Simulation summary

With DFT (r2SCAN), we obtain for PrCuSn2 (Cmcm) a formation enthalpy of -0.5 eV atom⁻¹.
Calculations on YScO<sub>4</sub> (Cm, #8) with DFT (r2SCAN) yield a formation enthalpy of -3.2 eV atom⁻¹.
Calculations on CuGe<sub>2</sub>As<sub>3</sub> (Cc, #9) with DFT (r2SCAN) yield a formation enthalpy of -0.1 eV atom⁻¹.
With DFT (r2SCAN), we obtain for Rb3YF6 (I4/mmm) a formation enthalpy of -3.5 eV atom⁻¹.
With r²SCAN+rVV10, we obtain for ordered Hg<sub>0.2</sub>Cd<sub>0.8</sub>Te (I-4, #82) a formation enthalpy of -0.4 eV atom⁻¹.
With DFT (r2SCAN), we obtain for Co<sub>4</sub>Ti<sub>4</sub>Ge<sub>7</sub> (I4/mmm, #139) a formation enthalpy of -0.4 eV atom⁻¹.
Calculations on SnHgAg<sub>2</sub>TeSe<sub>3</sub> (Cm, #8) with DFT (r2SCAN) yield a formation enthalpy of -0.3 eV atom⁻¹.
Calculations on Ni<sub>12</sub>BaB<sub>6</sub> (R-3m, #166) with DFT (r2SCAN) yield a formation enthalpy of -0.3 eV atom⁻¹.
With DFT (r2SCAN), we obtain for AlReGe (I4mm, #107) a formation enthalpy of -0.3 eV atom⁻¹.
With hybrid DFT (HSE06), we obtain for V<sub>3</sub>TiO<sub>9</sub> (C2/m, #12) a formation enthalpy of -2.6 eV atom⁻¹.
With DFT (r2SCAN), we obtain for Sn<sub>2</sub>Ga<sub>3</sub>Ir<sub>6</sub>B<sub>2</sub> (P-62m, #189) a formation enthalpy of -0.4 eV atom⁻¹.
With DFT (r2SCAN), we obtain for Al<sub>3</sub>Y<sub>5</sub>C<sub>4</sub> (P4/mbm, #127) a formation enthalpy of -0.5 eV atom⁻¹.
Calculations on CuTaNbS4 (P3m1) with DFT (r2SCAN) yield a formation enthalpy of -1.1 eV atom⁻¹.
Calculations on P4Se5 (Pna21) with r²SCAN+D4 yield a formation enthalpy of 0.0 eV atom⁻¹.
With r²SCAN+rVV10, we obtain for CdAg<sub>2</sub>SiS<sub>4</sub> (Pc, #7) a formation enthalpy of -0.6 eV atom⁻¹.
Calculations on Al<sub>2</sub>NiMn (I4/mmm, #139) with DFT (r2SCAN) yield a formation enthalpy of -0.4 eV atom⁻¹.
With DFT (r2SCAN), we obtain for Ca<sub>7</sub>Ge<sub>3</sub>N<sub>2</sub> (Cmmm, #65) a formation enthalpy of -0.9 eV atom⁻¹.
With DFT (r2SCAN), we obtain for KCuO2 (Cmcm) a formation enthalpy of -1.2 eV atom⁻¹.
With DFT (r2SCAN), we obtain for W<sub>2</sub>Li<sub>2</sub>O<sub>7</sub> (P-1, #2) a formation enthalpy of -2.4 eV atom⁻¹.
Calculations on InSiS<sub>3</sub> (R-3, #148) with hybrid DFT (HSE06) yield a formation enthalpy of -0.7 eV atom⁻¹.
With r²SCAN+rVV10, we obtain for Cd<sub>2</sub>SbAs<sub>2</sub>Cl (C2/c, #15) a formation enthalpy of -0.4 eV atom⁻¹.
With DFT (r2SCAN), we obtain for Pd<sub>7</sub>Co (I4/mmm, #139) a formation enthalpy of 0.0 eV atom⁻¹.
Calculations on PrLiSb (P4/nmm, #129) with DFT (r2SCAN) yield a formation enthalpy of -1.0 eV atom⁻¹.
With DFT (r2SCAN), we obtain for KAl<sub>3</sub>Si<sub>3</sub>O<sub>12</sub>H<sub>2</sub> (Cc, #9) a formation enthalpy of -2.8 eV atom⁻¹. Measurements on KAl3Si3O12H2 (muscovite, C2/c) find a formation enthalpy of -5984.4 kJ/mol (298.15 K).